{"formula": "hydroxylated monoclinic HfO₂(1̄11) with 2.3 singly coordinated and 2.3 bridging OH groups per nm²", "case": "one impact of a neutral 50 eV Ar atom, incident along the normal, aimed at a point 0.1 Å from the highest Hf atom, on a line that passes 1.78 Å from O 0.7 Å below the top and 0.10 Å from Hf 1.7 Å below the top, slab at 0 K, depths below the host's highest atom, negative above it", "xc": "r2SCAN molecular dynamics", "remark": "the pseudopotentials make the closest collision's repulsion too high; the total energy wasn't well conserved; one trajectory, not a mean", "kinetic energy carried by the projectile 26.7 fs into the trajectory [eV]": 12.12, "kinetic energy carried by the projectile 34.1 fs into the trajectory [eV]": 20.90, "kinetic energy carried by the projectile 40.5 fs into the trajectory [eV]": 21.23, "kinetic energy carried by the projectile 46.9 fs into the trajectory [eV]": 21.28}